DFT results

| compound | system | theory | remark | vertical level above valence band of amorphous InGaZnO4 (charge +3 to +4) [eV] | relaxation energy after the vertical transition (charge +3 to +4) [eV] | mass-weighted displacement ΔQ between the charge states (+4/+3) [amu^½ Å] |
|---|---|---|---|---|---|---|
| N_O near the a-SiO$_{2}$/a-InGaZnO$_{4}$ interface | 3.0 Å into the amorphous InGaZnO4 from interface 1, at a site bonded to 1 Ga + 1 In + 2 Zn | HSE06 hybrid DFT | one site in one model; one charge is only metastable; the glass itself may hold the carrier; includes a wider rearrangement of the stack; not converged with the cell's size; an unsure charge correction; its depth differs with its charge; this method missed its lab check; includes rebonding | 0.42 | 2.21 | 27.9 |